H loss from cyclo[C(CCH2)CHCH(O)CHCHCH]* to the surface, giving cyclo[C(CCH)CHCH(O)CHCHCH]* + H*, on Mo(111) / optB88-vdW//rev-vdW-DF2 (remark: not checked against measurements) / reaction energy (each species adsorbed separately): -0.14 eV
amorphous HfO2 film surface with an areal OH density of 6.7/nm², reaction O-H* + Ru(EtCp)2 → O-Ru(EtCp)* + EtCpH (Ru(EtCp)2 = bis(ethylcyclopentadienyl)ruthenium) at a full inhibitor layer of butanethiol (bound by BuSH + OH* → C4H9S* + H2O; 3.3 per nm²), less one molecule per cell,, simulation cell cross-section 1.19 nm² / ωB97M-V//r2SCAN+rVV10 (remark: not checked against measurements; one patch of a glass that a learned potential made) / reaction energy (from the separated reactants to the adsorbed products): 0.41 eV / reaction energy (from the separated reactants to the separated products): 2.01 eV
reaction Ir(CH2CHCH2)3* + H* → Ir(CH2CHCH2)2* + CH3CHCH2* on the Ir(111) surface / RPBE//rev-vdW-DF2 (remark: this method puts whole depositions too far uphill) / reaction energy (each species adsorbed separately): -2.02 eV
Al(CH3)2F(ads) → Al(CH3)2(ads) + F(ads) on NiAl(110) with mixed Al/Ni termination / rev-vdW-DF2 (remark: this method puts whole depositions too far uphill) / reaction energy (each species adsorbed separately): 0.59 eV
pristine Ru(0001), reaction MoCl5 → MoCl4* + Cl* at a full inhibitor layer of 3-hexyne (bound by hexyne → C6H9* + ½ H2; 3.2 per nm²), simulation cell cross-section 1.57 nm² / r2SCAN+rVV10 (remark: not checked against measurements; a product has no bond to the surface, and might desorb) / reaction energy (from the separated reactants to the adsorbed products): -1.94 eV
reaction TiCpCl2* + AlH(CH3)2Cl* → TiHCpCl2* + Al(CH3)2Cl* on Al-terminated γ-TiAl(110) / RPBE//rev-vdW-DF2 (remark: this method puts whole depositions too far uphill; may include the slab's own magnetism; a bond is so stretched that an adsorbate may be little more than its pieces) / reaction energy (each species adsorbed separately): -0.29 eV
reaction CH2CH* + O* → C2H2* + OH* on the Rh(211) surface / optB88-vdW//rev-vdW-DF2 (remark: not checked against measurements) / reaction energy (each species adsorbed separately): -0.49 eV
cleavage of SiCl3CH2CHCH2* into CH2CHCH2* and SiCl3* on δ-Ni2Si(100) terminated by Ni (axis convention b < a < c) / RPBE//rev-vdW-DF2 (remark: not checked against measurements) / reaction energy (each species adsorbed separately): -0.60 eV